Zn5Ta in Cmmm, orthorhombic / r²SCAN / calculated density 9.64 g/cc / E_compound − E_competing phases 60 meV atom⁻¹ / E_coh per atom 2.55 eV/atom / total density of states (TDOS) at E_F 0.30 per eV per atom
BaMn2VO8As in R3, rhombohedral / r2SCAN+U / cell volume per atom 13.4 A^3/atom
GaBeAsTe in R3m, rhombohedral, temperature: 300 / r²SCAN / phonon thermal conductivity κ_ph in the direction where it is highest, from the Boltzmann equation with r2SCAN at 300 K 43.30 W m-1 K-1 / mean κ_lat at 300 K with no phonon–isotope scattering (r2SCAN phonon BTE) 45.09 W m-1 K-1 / four-phonon scattering rate of heat-carrying phonons normalized to their total rate at 300 K (Boltzmann equation, r2SCAN functional) 9.0 % / κ-weighted median phonon MFP (r2SCAN, BTE, 300 K) 142.4 nm / BTE-calculated LTC along the a axis at 300 K using r2SCAN 43.30 W m-1 K-1 / lattice contribution to the thermal conductivity along b at 300 K (Boltzmann transport, r2SCAN meta-GGA) 43.30 W m-1 K-1
Ti4ScN4 in I4/m, tetragonal / PBEsol / calculated density 5.04 g/cc / E_compound − E_competing phases 22 meV atom⁻¹ / total density of states (TDOS) at E_F 0.35 per eV per atom
GeAs3 in R-3m, rhombohedral, temperature: 300, bands: hse06, doping: 20 / Boltzmann transport with scattering in proportion to the density of states (r2SCAN's bands fitted to HSE06's, with spin-orbit coupling) / Seebeck coefficient α with DOS-proportional scattering at an n-type carrier density of 10²⁰ cm⁻³ and 300 K 11 μV/K / S (p = 10²⁰ cm⁻³, T = 300 K, τ⁻¹ ∝ DOS) 44 μV/K
LiAl2AsS2 in I-4m2 / evGW0 / calculated electronic band gap 3.68 eV
Sc3BiSb2 in P-3m1 / r²SCAN / cell volume per atom 26.0 A^3/atom
Hf2Zr3C3 in P63/mmc / r²SCAN / cell volume per atom 15.7 A^3/atom